Simulation summary

The recoil ejection of O from the surface of bare amorphous InGaZnO4 (kick along the outward normal to the O atom, which has 1 O-Zn and 2 O-Ga bonds to the surface and lies 0.90 Å below the highest atom, 1.16 nm² cell at 0 K, one trajectory after a recoil of 8.014 eV) was studied in r2SCAN molecular dynamics (remark: a learned potential made the glass), where its greatest force pulling the O back equals 5.59 eV/Å, its rise of the O at the greatest force equals 1.16 Å, its angle of its flight from the normal (as the O comes clear) equals 12 degrees, its kinetic energy of its lateral motion (as the O comes clear) equals 0.02 eV, its kinetic energy of the slab (as the O comes clear) equals 0.51 eV and its largest displacement in the slab (as the O comes clear) equals 0.38 Å.
The recoil ejection of O from the surface of clean Ru(10-10) surface after addition of 8.7 O/nm² (kick along the outward normal to the O atom, which has 3 O-Ru bonds to the surface and is outermost, 0.92 nm² cell at 0 K, one trajectory after a recoil of 6.022 eV) was studied in r2SCAN molecular dynamics, where its greatest force pulling the O back equals 4.67 eV/Å, its rise of the O at the greatest force equals 0.71 Å, its angle of its flight from the normal (as the O comes clear) equals 49 degrees, its kinetic energy of its lateral motion (as the O comes clear) equals 0.36 eV, its kinetic energy of the slab (as the O comes clear) equals 0.10 eV and its largest displacement in the slab (as the O comes clear) equals 0.14 Å.